DFT (r2SCAN) gives the (010) surface of Zr2NiGe2 (space group C2/m) (7.9 Å film) an average nearest-neighbor distance of 2.504 Å, a separation of the film's two opposite outermost atomic planes of 6.359 Å and a minimum distance between any two atoms of 2.277 Å.
DFT-PBEsol predicts that the (11-20) surface of SnGe4Se2Te3 (space group R3m) (4.1 Å film) has a calculated energy gap of 0.54 eV.
DFT-PBEsol predicts that CoPt3 (space group P4/mmm) has a compression modulus of 270 GPa.
PET-MAD-S 1.6 (machine-learned potential) gives a (110)-oriented surface of Sr2Ir (space group Fm-3m) (slab thickness = 7.6 Å) a surface energy σ of 0.68 J/m2.
hybrid DFT (HSE06) gives a (010)-oriented surface of InAl2NAs2 (space group Cm) (slab thickness = 3.7 Å) an E_vac − E_CBM of 3.60 eV.
DFT-PBEsol gives Ca substituting for In in chalcopyrite CuInSe2 (space group I-42d) (1 in 8) a substitution energy E_sub of -1.66 eV.
EAM (force field) gives Fe4Co6NiPd5 (space group P-1) a Voigt–Reuss–Hill shear modulus of 46.42 GPa, an E_VRH of 127.7 GPa, a frequency of the highest optical mode at Γ in the computed cell of 286.9 cm-1, a ν_VRH of 0.376, a polycrystalline longitudinal elastic wave velocity vl of 4.902 km s⁻¹ and a transverse sound velocity vt of the polycrystalline aggregate of 2.188 km s⁻¹.
DFT (r2SCAN) gives Ti6V2FePt3N3 (space group C2/m) a V–neighbour distance averaged over the 2 closest atoms of 1.963 Å and a Fe–neighbour distance averaged over the 2 closest atoms of 1.891 Å.
PET-OMat-S (machine-learned potential) gives Te_{S} (site 2 of 6) in MgCd5S6 (space group P3m1) (sublattice concentration 1/18) a substitution energy E_sub of 0.65 eV.
DFT (r2SCAN) predicts that Ti_{Nb} (site 2 of 4) in VNb4O12 (space group P1) (sublattice concentration 1/8) has a total magnetic moment per cell of 1 Bohr magnetons and a maximum local spin moment of 0.786 Bohr magnetons.
DFT (r2SCAN) predicts that V_{Ag}⁰ (site 3 of 4) in Ag7Cu2 (space group C2/m) (in the copper-rich limit, using a cell of 36 atoms) has a ΔEf of 1.02 eV.
r2SCAN+D3(BJ)-ATM gives a (11-20)-oriented surface of Ga2BP3 (space group P3m1) (slab thickness = 5.4 Å) a surface energy σ of 0.98 J/m2.
hybrid DFT (HSE06) gives a (100)-oriented surface of Ca2Ag (space group I4/mmm) (slab thickness = 3.7 Å) (remark: doubtful) a DOS near EF (about ±0.2 eV) of 0.493 states/eV per atom.
MACE-MPA-0 (machine-learned potential) predicts that NaSi3Ge3 (space group Cmc21) (remark: doubtful: it relaxed to a cell whose proportions differ from the given one's by over 8%) has a Voigt–Reuss–Hill shear modulus of 28.61 GPa, an E_VRH of 73.78 GPa, a frequency of the highest optical mode at Γ in the computed cell of 335.3 cm-1, an energy relative to the composition-weighted average of NaSi6 and NaGe6 in their Cmcm forms of 20.11 meV per atom, a ν_VRH of 0.289 and a polycrystalline longitudinal elastic wave velocity vl of 5.094 km s⁻¹.
DFT-PBEsol predicts that ScAgW2O8 (space group I-4m2) has a cell volume per atom of 13.6 Å^3/atom.
DFT (r2SCAN) predicts that a (100)-oriented surface of Cs2HgClBr3 (space group Immm) (slab thickness = 8.2 Å) has a valence band maximum below the vacuum level of 5.43 eV.
r2SCAN+SOC gives a (010)-oriented surface of Ir2Rh3 (space group P21/m) (slab thickness = 5.7 Å) a WF of 5.14 eV.
DFT-PBEsol predicts that Ca2Al3 (space group Fdd2) has a ΘD (elastic) of 411.8 K.
GAM gives Ni2In3 (space group P-3m1) a DOS near EF (about ±0.4 eV) of 0.349 states/eV per atom.
MS-B86bl predicts that the (110) surface of Y3Pd2Al (space group P4/mmm) (7.3 Å film) has a DOS near EF (about ±0.2 eV) of 0.594 states/eV per atom.
hybrid DFT (HSE06) gives the (001) surface of Zr3NbN3 (space group Cmcm) (9.2 Å film) (remark: doubtful: it includes the strain energy of another functional's geometry) a surface energy σ of 1.66 J/m2.
MS2 predicts that V_{Ge}⁰ (site 1 of 5) in ordered Sn0.1Ge0.9 (space group I-4m2) (cell size N_atoms = 30) has a DOS near EF (about ±0.4 eV) of 0.203 states/eV per atom.
DFT (r2SCAN) predicts that Ag4SbAs3Se4 (space group Pm) has a cell volume per atom of 26.6 Å^3/atom.
DFT-PBEsol gives a (110)-oriented surface of TiMnRhGe (space group F-43m) (slab thickness = 6.3 Å) an average nearest-neighbor distance of 2.503 Å, a separation of the film's two opposite outermost atomic planes of 4.439 Å and a minimum distance between any two atoms of 2.463 Å.
AM05 gives a (10-10)-oriented surface of PdNiSn2 (space group P-3m1) (slab thickness = 6.9 Å) (remark: doubtful) a DOS near EF (about ±0.2 eV) of 0.529 states/eV per atom.
r2SCAN+D3(BJ)+SOC predicts that AgAl (space group P4/nmm) has a DOS near EF (about ±0.2 eV) of 0.338 states/eV per atom.
r2SCAN+D3(BJ) predicts that Sb_{P}⁰ in antimony monophosphide (space group P-1) (cell size N_atoms = 36) has a maximum change in position of a host atom of 0.237 Å.
rVV10 gives As2S2Se (space group P21/c) (remark: doubtful: it relaxed to a cell whose proportions differ from the given one's by over 8%) a cell volume per atom of 24.7 Å^3/atom.
DFT-PBEsol predicts that a neutral Zn-on-N antisite in AcZn2VN4 (space group I-42m) (32-atom cell) has a total magnetic moment per cell of 0.926 Bohr magnetons and a maximum local spin moment of 0.376 Bohr magnetons.
DFT (r2SCAN) predicts that a (110)-oriented surface of Ti3TaIn2 (space group P4/mmm) (slab thickness = 9.3 Å) has a WF of 4.50 eV.
r2SCAN+rVV10 gives Fe2ZrO5 (space group Cmcm) a maximum local spin moment of 3.965 Bohr magnetons.
MACE-MPA-0 (machine-learned potential) gives V_{In}⁰ in ordered In0.5Al0.5Sb (space group P-4m2) (32 atoms per supercell, pure elements as reference) a ΔEf of 1.35 eV.